LiSiGeAs3 (Cc)
functional: PET-MAD-S 1.6 (machine-learned potential)
formation enthalpy: -0.24 eV atom⁻¹